- Ba2 Ca1 O6 Tc1 [I4/m, #87]: DFT-r2SCAN (remark: without LO-TO splitting) highest optical phonon frequency at Γ 784 cm^-1
- ordered Hg0.5Zn0.5Se0.125S0.125Te0.75 [P1, #1]: DFT (LDA) (remark: doubtful: it includes the strain energy of another functional's geometry) heat of formation -0.18 eV/atom
- Sr3MnN3 [P63/m], spins ferromagnetic: mBEEF electronic DOS in a window of about ±0.4 eV centered on the Fermi energy 0.401 states/eV per atom, spin polarisation near the Fermi level 65.57 %, largest atomic spin magnetic moment 1.442 μ_B
- MgZnS2 [Pmc21]: MS2 harmonic average of the effective mass of holes over crystal directions 0.618 m_0
- TaNi3Si2 [C2/m]: DFT-PBEsol electronic DOS in a window of about ±0.4 eV centered on the Fermi energy 0.583 states/eV per atom
- PtCo2Pd [P3m1]: DFT (LDA) volume 12.6 Å³/atom
- Ta1 Ti1 W5 [Fmm2, #42]: EAM (force field) (remark: without LO-TO splitting) highest optical phonon frequency at Γ 272 cm^-1
- Lu1 Na1 O2 [I41/amd, #141]: DFT-r2SCAN heat of formation -3.09 eV/atom
- Au2 Sr1 Zn2 [P4/nmm, #129]: DFT-r2SCAN volume 21.3 Å³/atom
- RhPt3 [Pm-3m], +2.4% biaxial strain in the (001) plane, other dimensions held: DFT-PBEsol minimum optical phonon frequency ω_min at the Γ point (imaginary modes negative) 113.8 cm^-1
- Al5As4Sb [I-4]: QSGW calculated E_g 2.18 eV
- Fe5 Ge1 Ta4 [P4/mmm, #123]: PBEsol+DMFT calculated E_g 0.00 eV
- C2 Mo1 Si1 [P-4m2, #115]: DFT-PBEsol minimum optical phonon frequency ω_min at the Γ point (imaginary modes negative) 195.3 cm^-1
- L10 CoPt, (001) in-plane biaxial strain of -2.25%: PBEsol+DMFT largest persistent d-electron local moment in the paramagnet 1.141 μ_B, maximum equal-time d-shell moment 1.751 μ_B, quasiparticle mass enhancement 2.532
- Bi1 Co1 O1 [R-3m, #166]: GAM electronic DOS in a window of about ±0.2 eV centered on the Fermi energy 0.779 states/eV per atom, largest atomic spin magnetic moment 2.430 μ_B
- Mn1 Mo3 Se8 [R-3m, #166]: r²SCAN+rVV10 heat of formation -0.48 eV/atom
- MnPdP [P-62m]: DFT-r2SCAN (remark: not the ground state) heat of formation -0.55 eV/atom
- ordered Ge0.8125Sn0.1875 [R3m, #160]: DFT-r2SCAN heat of formation 0.04 eV/atom
- Bi2 Cl1 Gd1 O4 [P4/mmm, #123], -3% biaxial strain in (001), no Poisson relaxation: DFT-HSE06 minimum optical phonon frequency ω_min at the Γ point (imaginary modes negative) 63.14 cm^-1
- C20H12N4S4 [C2/c, #15]: DFT (LDA) (remark: doubtful: it includes the strain energy of another functional's geometry) heat of formation -0.02 eV/atom
- C1 F3 I3 Si1 [C2/m, #12]: r²SCAN+D3(BJ)+SOC average electron effective mass 1.16 m_0
- Ir1 Y3 [Cmcm, #63]: DFT-r2SCAN electronic DOS in a window of about ±0.2 eV centered on the Fermi energy 1.031 states/eV per atom
- Co2 Lu3 Zn1 [P4/mmm, #123]: WC (remark: doubtful: it includes the strain energy of another functional's geometry) heat of formation -0.27 eV/atom
- Fe3 Mn2 Pt3 [R3m, #160], at p = 12 GPa: DFT-PBEsol (remark: doubtful: the cells may be in different spin or electronic states, so their differences needn't come from the stated change) a-axis lattice constant 2.596 Å, lattice parameter c 49.66 Å, mass density 14.83 g/cm³, average distance from each atom to its closest neighbor 2.477 Å, shortest bond length from Pt to its first coordination sphere 2.596 Å, distance from platinum to the furthest atom in its first coordination sphere 2.640 Å